Simulation summary

Formula & System & Functional & Remark & Result \\
\hline
clean Si(001)-2×1, strained by +1.5% in its plane & neutral P atom on Si's site, simulation cell of area 2.44 nm² & r2SCAN+rVV10 & this method missed its lab check; the reference's carrier lies at the surface, so it depends on that one's depth & ΔE_seg, 9th-to-6th-layer, negative = favorable -0.12 eV \\
(2×1) phase of Cl-covered Ge(001) & neutral Pb atom on Ge's site, surface supercell of 1.28 nm² & HSE06-D3(BJ)//r2SCAN+rVV10 & r2SCAN+rVV10 missed its lab check & E(layer 6) − E(layer 9) -0.01 eV \\